Formula  Space group  System  Method  Remark  Result
clean (110) InP  -  reaction Sb(CH3)3(g) → Sb(CH3)2* + CH3* (dissociative adsorption; Sb(CH3)2 goes to the P atom and CH3 to the In atom) at two top atoms that face each other across a trough (bare In and bare P), slab area 1.47 nm² per cell  rev-vdW-DF2//r²SCAN+rVV10  not checked against measurements  adsorption energy before reaction (negative if bound) -0.98 eV; reaction energy (from the separated reactants to the product) -0.60 eV
amorphous In-Ga-Zn oxide (In:Ga:Zn = 3:2:1)  -  O atom (bonded to 1 In and 2 Ga; 2.87 Å from the defect) at an O vacancy (charge 0; the missing O was bonded to 1 In and 2 Ga; nearest metals Ga at 1.5 Å, In at 1.9 Å, Ga at 2.2 Å, Ga at 3.4 Å and Ga at 3.5 Å)  r2SCAN  such values missed their lab check; a learned potential made the glass  quadrupole coupling C_Q of ¹⁷O 5.65 MHz; field-gradient asymmetry η 0.59
zinc-blende GaAs  F-43m  Ga on As's site next to Si on As's site, charge +1, spin 1, about Cs symmetry, nucleus: As with 4 Ga at 2.43 to 2.47 Å, 4.03 Å from the atom with the most spin, mean of 2 alike  r²SCAN on HSE06 geometries  the ground state is unsure  quadrupole coupling eQVzz/h of ⁷⁵As 17.7 MHz; net spin on the atom (in its Voronoi cell) 0.052 electrons
otherwise clean InAs(001)-β2(2×4)  -  reaction CH3* → CH3(g) (desorption of a radical) at a surface In atom at the trench's edge, a neighbouring As bears nothing, 2.96 nm² cell  RPBE//r²SCAN+rVV10  not checked against measurements  desorption energy 0.96 eV
wurtzite AlN  P6_3mc  Y(Al)-Ga(Al) pair, charge +1, spin 1/2, about C1 symmetry, nucleus: N with 2 Al at 1.91 to 1.95 Å, 1 Ga at 1.97 Å and 1 Y at 2.20 Å, with the most spin  r²SCAN on HSE06 geometries  -  quadrupole coupling eQVzz/h of ¹⁴N 3.60 MHz; net spin on the atom (in its Voronoi cell) 0.600 electrons
rocksalt MgO  -  point defect Os(Mg), charge -1, spin 1/2, about D4h symmetry, nucleus: Mg with 6 O at 2.08 to 2.13 Å, 2.94 Å from the atom with the most spin, mean of 4 alike  PBEsol on HSE06 geometries  the isotropic part lacks core polarization  isotropic ²⁵Mg hyperfine coupling a -1.80 MHz; axial ²⁵Mg hyperfine coupling b (A∥ = a + 2b) -0.10 MHz
anatase (TiO2)  -  point defect Zn(Ti), total spin moment of 1 μB in the +1 charge state and 0 μB in the 0 charge state  HSE06  the same atoms are lower as another defect; the host also self-traps holes; such energies were too low in their lab check  vertical photoionization energy (hole release from charge +1) 2.43 eV
1,3-cyclohexadiene adsorbed on Ir(100)  -  chd: 1,3-cyclohexadiene  optB88-vdW//rev-vdW-DF2  the same calculation in rev-vdW-DF2 missed its lab check on binding energies  harmonic free energy of adsorption at 10 Pa (200 °C) -1.46 eV; harmonic free energy of adsorption at 10 Pa (300 °C) -1.17 eV; harmonic free energy of adsorption at 10 Pa (400 °C) -0.88 eV
amorphous 2:1:2 indium-gallium-zinc oxide  -  Zn atom (bonded to 4 O; 3.87 Å from the defect) at interstitial H (charge -1; as a hydroxyl; nearest metals Zn at 2.6 Å, Zn at 2.7 Å, In at 2.7 Å, Ga at 3.0 Å and Zn at 3.2 Å)  r2SCAN  not checked against measurements; a learned potential made the glass; it may ionize in a larger cell; metals trap two of the electrons, and in HSE06 such forms are almost never as stable as charge +1; includes a lasting rearrangement of the glass; without the cell's charged background, about 0.2 eV higher per unit of positive charge; with the core hole its sign may differ  initial-state Zn 1s binding-energy shift (relative to its element's mean in the defect-free film) -0.10 eV; initial-state Zn 1s binding-energy shift (relative to the same atom without the defect) -0.25 eV
bare Ag(111) surface  -  reaction NH3 → NH2* + H* (dissociative adsorption), periodic surface cell, 1.15 nm²  transition-state theory on r²SCAN+rVV10  this method missed its lab check on barriers  log10 of the rate constant of crossing the barrier in s⁻¹ (from the adsorbed state, 300 °C) -5.1; log10 of the rate constant of crossing the barrier in s⁻¹ (from the adsorbed state, 400 °C) -2.6
amorphous In-Ga-Zn oxide (In:Ga:Zn = 3:1:1)  -  O atom (bonded to 3 In and 1 Ga; 3.08 Å from the defect) at an O vacancy (charge 0; the missing O was bonded to 3 In and 1 Zn; nearest metals In at 2.0 Å, In at 2.1 Å, Zn at 2.5 Å, In at 2.7 Å and Zn at 2.9 Å)  r2SCAN  not checked against measurements; a learned potential made the glass; it may ionize in a larger cell; with the core hole its sign may differ  initial-state O 1s binding-energy shift (relative to its element's mean in the defect-free film) 0.30 eV; initial-state O 1s binding-energy shift (relative to the same atom without the defect) -0.02 eV
molybdenite (MoS2)  P6_3/mmc  V(S)-C(S) pair, 2H polytype, experimental lattice parameters, -1 charge state, Cs with near-C3v symmetry  r2SCAN  -  mean distance from C to 3 Mo neighbours (for the defect's C) 1.961 Å; net spin moment 1 μB
bare RuAl(110)  -  C atom (bonded to 3 H and Pt; one of 2 alike) of intact adsorbed Pt(MeCp)Me3, coverage 1.00 per nm²  PBEsol ΔSCF on r²SCAN+rVV10 geometries  its lab check passed, but had no case like this; partly dissociated, with a bond stretched by over 18%; at best metastable, as a reacted form is lower  core-level C 1s binding energy (from the Fermi level, calibrated to one measured line) 283.33 eV
diamond cubic Si  Fd-3m  Au on Si's site next to Sn on Si's site, net spin 2 μB at charge +1 and 1 μB at charge 0  r2SCAN  the spin is unsure; a lower electronic state was found; such barriers missed their lab check, and real ones can be far lower  Marcus capture barrier (electron capture at charge +1) 0.59 eV; Marcus capture barrier (hole capture at charge 0) 0.01 eV
amorphous In-Ga oxide (In:Ga = 1:1)  -  O atom (bonded to 3 Ga; 3.95 Å from the defect) at interstitial H (charge +1; as a hydroxyl; nearest metals Ga at 2.4 Å, Ga at 2.4 Å, In at 2.8 Å, In at 2.9 Å and Ga at 3.0 Å)  LAK on r²SCAN geometries  such values missed their lab check; a learned potential made the glass; includes a lasting rearrangement of the glass  quadrupole coupling C_Q of ¹⁷O 4.72 MHz
ordered Hf0.5Zr0.5O2  Pc  Ta(Hf)-Al(Zr) pair, polar orthorhombic phase, Hf and Zr in alternate (001) planes, charge -1, spin 1/2, about C1 symmetry, nucleus: Ta with 7 O at 2.01 to 2.29 Å, part of the defect and with the most spin  HSE06  -  net spin on the atom (in its Voronoi cell) 0.686 electrons; net s spin on the atom (in its PAW sphere) 0.078 electrons; net p spin on the atom (in its PAW sphere) 0.002 electrons; net d spin on the atom (in its PAW sphere) 0.672 electrons; net f spin on the atom (in its PAW sphere) 0.001 electrons
SiO2/Si(001) interface (model 3)  -  Si dangling bond (backed by three Si, a centre of the Pb family) near the interface, 0.9 Å into the Si from interface 1, total charge 0, reaction: Si-H + H2O → Si-OH + H2  r²SCAN + transition-state theory with a kT/h prefactor  one path at one site in one model; the reactants have a lower arrangement; not checked against measurements  log10 of the zero-point-corrected forward rate per second (at 125 °C) -1.1; log10 of the zero-point-corrected forward rate per second (at 400 °C) 4.8
cubic zinc-blende AlN with 12.5% of the cations substituted by Sr and 12.5% by Ti  -  zero external stress, random alloy modelled by one Al36Sr6Ti6N48 SQS  PBEsol  not checked against measurements  lattice constant a 4.537 Å
zinc-blende GaP  F-43m  Ru on Ga's site, in its lowest form at each charge  r2SCAN  not checked against measurements  transition level above valence band (+1/0) 0.72 eV; pressure coefficient of the transition level's height above the valence band (+1/0) -6 meV/GPa; pressure coefficient of the transition level's depth below the conduction band (+1/0) -13 meV/GPa
Si0.5Ge0.5(100) with OH at each dimer's Si site and H at its Ge site, arranged on alternate sides of the dimer row  -  band of the Mo-O stretch of O bonded to Mo and Si (mixed with the Si-O stretch of O bonded to Mo and Si; one mode per cell) at the reacting site after the step O-H* + MoO2Cl2 → O-MoO2Cl* + HCl, supercell cross-section 1.2 nm²  PBEsol  one random arrangement of the alloy; the product may have lower forms  mean length of the stretching bonds 1.831 Å
reaction Al(MeCp)* → Al* + (MeCp)* on Al-terminated D023-ZrAl3(110)  -  -  RPBE//rev-vdW-DF2  DFT didn't follow the whole path  activation barrier from the adsorbed reactant 0.77 eV; energy of the transition state relative to the gas-phase reactant -0.40 eV
Si3H8 adsorbed on Si-terminated PtSi(011) (axes b < a < c) precovered with 3.8 CH2CHCH2 per nm²  -  cell cross-section 1.58 nm^2  rev-vdW-DF2  -  longest Si-H bond length within the adsorbate 1.50 Å; Si-Si bond length within the adsorbate 2.35 Å
gaseous C2F3I  -  name: trifluoroiodoethylene  binary-encounter-Bethe (BEB) theory on Hartree-Fock orbitals with an ωB97M-V threshold  this method missed its lab check  peak total electron-impact ionization cross section 10.1 Å²
amorphous 1:1:2 indium-gallium-zinc oxide  -  In atom (bonded to 4 O; 3.64 Å from the defect) at an O vacancy (charge 0; the missing O was bonded to 2 Ga and 1 Zn; nearest metals Zn at 1.5 Å, Ga at 1.8 Å, Ga at 2.1 Å, Zn at 3.1 Å and Zn at 3.3 Å)  HSE06 on r²SCAN geometries  such values missed their lab check, which had only other elements; a learned potential made the glass; includes a lasting rearrangement of the glass; the sign means little, as η is near 1  quadrupole coupling C_Q of ¹¹⁵In -213 MHz
monoclinic HfO2  P2_1/c  point defect Co(i), charge -1, atom: Hf with 7 O at 2.04 to 2.35 Å and 1 Co at 2.57 Å, 2.6 Å from the defect  PBEsol ΔSCF on r²SCAN geometries  such values missed their lab check, which had only other elements; the frozen core may make Hf's shifts 10 to 20% too large  core-level Hf 4f binding-energy shift (relative to the perfect crystal) -0.90 eV
Hf(HBr)NBr2/HfN(100) with mixed Hf/N termination  -  -  RPBE//rev-vdW-DF2  the same calculation in rev-vdW-DF2 missed its lab check  formation energy (against Hf(s), HBr(g), NH3(g) and H2(g)) -4.35 eV
the gas-phase protolysis InH2F + H2 → InH3 + HF  -  -  CCSD(T)//ωB97X-D3(BJ)  the same calculation in ωB97M-V missed its lab check on activation energies; its basis overbinds saddles with such heavy atoms, so the barrier is probably too low  activation enthalpy at 298 K (from separated reactants, singlet path) 81.3 kJ/mol
interstitial In near the interface of amorphous SiO2 on amorphous InGaZnO4 (model 2)  -  3.7 Å into the amorphous SiO2 from interface 2, bonded to 4 O at charge +3, bonded to 1 O at charge +1  HSE06  one site in one model  net spin moment (charge state +3) 0.00 μB; length of the In atom's shortest bond, to O (charge state +3) 1.955 Å; intrinsic atomic orbital (IAO) charge of the In atom (charge state +3) 1.39 e
α-AlF3(01-12) with one added AlF3 unit  -  reaction Al(NH2)* + F* + NH3(g) → Al(NH2)2* + HF(g) at the added Al atom (originally bonded to 5 F), 1.92 nm² cell  r²SCAN+rVV10  not checked against measurements  reaction energy of the ligand's uptake 0.47 eV
reaction Rh(MeCp)(chd)(g) + 33/4 CH3OH(g) → Rh(s) + 33/4 CO(g) + 12 CH4(g)  -  chd: 1,3-cyclohexadiene  rev-vdW-DF2  this method missed its lab check, putting depositions too far uphill  electronic reaction energy -0.06 eV; reaction free energy with each gas at 1 bar (200 °C) -8.62 eV; reaction free energy with each gas at 1 bar (300 °C) -10.15 eV; reaction free energy with each gas at 1 bar (400 °C) -11.67 eV
hexagonal Ru  P6_3/mmc  cleavage through a sheet of interstitial H in the (0001) plane, 1 H per 2 primitive in-plane unit cells (planar density 7.9 × 10¹⁴ cm⁻²), electrically neutral cell, fracture plane between layers 2.13 Å apart, H inside the crystal before fracture  r2SCAN  -  Bader charge of H -0.22 e; shortest H-Ru distance 1.942 Å; expansion normal to the sheet 0.04 Å
hexagonal La2O3  P-3m1  H(i)-Si(La) pair, in the q = +2 charge state  r2SCAN  -  Bader charge of O (one atom 1.4 Å from the defect's centre) -1.56 e; Bader charge of O (one atom 1.5 Å from the defect's centre) -1.56 e; Bader charge of O (one atom 2.2 Å from the defect's centre) -1.41 e; Bader charge of O (one atom 2.5 Å from the defect's centre) -1.56 e; Bader charge of O (one atom 2.7 Å from the defect's centre) -1.53 e; Bader charge of La (one atom 3.2 Å from the defect's centre) 2.11 e